Calculated properties

(101) InTe surface [No. 140], d_slab = 5.4 Å by WC (remark: doubtful: it includes the strain energy of another functional's geometry) -> surface energy 0.3 J/m²
(100) Ir4CuGa3 surface [No. 139], d_slab = 6.4 Å by PET-OMat-S (machine-learned potential) -> surface energy 1.6 J/m²
alpha-Sn [Fd-3m], Ti substituting for Sn, 1 in 32 by r2SCAN -> lattice constant a 6.555 Å, mean distance from the doped site to its 4 nearest neighbours 2.760 Å, change in volume per atom -0.536 %
(110) Pd2In surface [No. 12], d_slab = 3.7 Å by r2SCAN (remark: doubtful) -> density of states within about 0.2 eV of the Fermi level 0.364 states/eV per atom
MgSnSi2O6 [No. 146], ultrathin sheet, 1-layer-thick film by HSE06+D3 -> theoretical smallest direct gap 4.844 eV
MgCd3Zn2O6 [No. 8], In substituting for Cd (In_Cd) (site 1 of 3), 1 in every 6 substituted by r2SCAN -> theoretical widest gap near the Fermi level 0.568 eV, theoretical gap between filled and empty levels 0.000 eV
ilmenite-type LiNbO3 [R-3], Se substituting for O, 1 in 24 by r2SCAN -> substitution energy 4.4 eV
Mn2FeGa [No. 123] by PBEsol -> density of states within about 0.4 eV of the Fermi level 0.887 states/eV per atom, spin polarisation near the Fermi level 13.62 %, largest spin moment on one atom 1.914 μB